At the PBEsol on HSE06 geometries level, N on O's site next to N on O's site in bixbyite In2O3 [Ia-3] (charge +2, spin 1, about C2 symmetry, nucleus: In with 5 O at 2.11 to 2.20 Å and 1 N at 2.47 Å, 2.47 Å from the atom with the most spin, mean of 2 alike) shows a NQCC of ¹¹⁵In of 230 MHz and a spin-up minus spin-down electron count in the atom's Voronoi cell of 0.033 electrons.